DFT results

## Mo segregated to the Σ3 (111)[11̄0] symmetric tilt GB in body-centred cubic W, on W sites, solute coverage 2.87 atoms/nm²
r2SCAN results
shortest Mo-W distance: 2.69 Å
Bader charge of the Mo solute: 0.18 e
expansion normal to the boundary, relative to the clean one: -0.02 Å